Simulation summary

- TiRhAs (Pnma, No. 62): r2SCAN E_form -0.97 eV atom⁻¹
- layered double perovskite La2CuSnO6, (0 0 1) surface plane: r2SCAN adsorption energy of the undissociated H2 molecule with the r²SCAN meta-GGA -0.19 eV
- NiIr7N16 (P1), (010) surface, no spin: r2SCAN E_surf 1.27 J/m²
- Ba24Hf5ReO36 (P-3): r2SCAN crystallographic density Dx 6.85 g cm⁻³, decomposition energy (negative if stable) 57 meV/atom, cohesive energy (E_coh) 5.92 eV atom⁻¹